* a-InGaZnO4 at a low density of 4.75 g/cm³, O atom (bonded to 2 In and 1 Ga; 3.25 Å from the defect) at an O vacancy (charge 0; the missing O was bonded to 1 In and 2 Zn; nearest metals In at 2.0 Å, Zn at 2.2 Å, Zn at 2.6 Å, Ga at 3.1 Å and Ga at 3.3 Å): LAK on r2SCAN geometries (remark: such values missed their lab check; a learned potential made the glass; includes a lasting rearrangement of the glass; the sign means little, as η is near 1) ¹⁷O quadrupole coupling C_Q (eQV_zz/h) 3.27 MHz